Calculated properties

FeB-type HfSi (Pnma), (100) surface, 10.3 Å film by RPBE => density of states within about 0.2 eV of the Fermi energy 0.464 states/eV per atom
RuCo3Ni2 intermetallic (Pmmm, no. 47), (110) facet, thickness t = 8.1 Å by r2SCAN => density of states within about 0.2 eV of the Fermi energy 0.999 states/eV per atom, spin polarisation in the vicinity of the Fermi level -47.53 %, maximum atom-resolved spin moment 2.001 μ_B
rock-salt ZrC (Fm-3m), (001) surface, 11.8 Å film by PBE => density of states within about 0.2 eV of the Fermi energy 0.166 states/eV per atom
Ag2NiSn intermetallic, (100) thin film, about 9 Å thick, orientation given in the ordered crystal's axes, with gold in place of the outermost nickel by PBEsol => density of states within about 0.2 eV of the Fermi energy 0.435 states/eV per atom
Hf4CN3 (C2/m) by r2SCAN => density of states within about 0.2 eV of the Fermi energy 0.259 states/eV per atom
WMo, (001) film, about 10 Å thick ({211} on the underlying cubic axes), with Nb for the outermost W by r2SCAN => density of states within about 0.2 eV of the Fermi energy 0.619 states/eV per atom
Nb2WMo3 (Cmm2), (010) surface, 4.5 Å film by PBEsol => density of states within about 0.2 eV of the Fermi energy 1.079 states/eV per atom
NaIn2 intermetallic (P6/mmm, no. 191), (10-11) facet, thickness t = 8.3 Å by PBE+D3 => density of states within about 0.2 eV of the Fermi energy 0.503 states/eV per atom
copper (Cu), (001) thin film, ca. 11 Å thick, outermost copper exchanged for platinum by LDA (remark: doubtful) => density of states within about 0.2 eV of the Fermi energy 0.636 states/eV per atom
Ta2BP (R-3m, no. 166), (11-20) facet, thickness t = 6.7 Å by revPBE => density of states within about 0.2 eV of the Fermi energy 0.497 states/eV per atom
Heusler FeCo2Ge (Fm-3m), (110) surface, 4.0 Å film by PBEsol (remark: doubtful) => density of states within about 0.2 eV of the Fermi energy 0.910 states/eV per atom
ordered NiGe0.5Si0.5 (P21/m, no. 11), (010) facet, thickness t = 8.4 Å by PBEsol => density of states within about 0.2 eV of the Fermi energy 0.446 states/eV per atom